| compound | symmetry | functional | elastic Debye temperature [K] | experiment |
|---|---|---|---|---|
| trigonal In₂N₃Y | No. 164 | WC | 503.9 | - |
| hexagonal InP | No. 194 | PET-OMAD-S (machine-learned potential) | 241.1 | InP (zincblende, F-43m): Debye temperature = 321 K (0 K) |
| Ba2SnZrO6 | P4/mmm | DFT (PBEsol) | 515.9 | - |
| monoclinic Al₄As₅Ga | No. 8 | GFN1-xTB (tight binding) | 309.9 | - |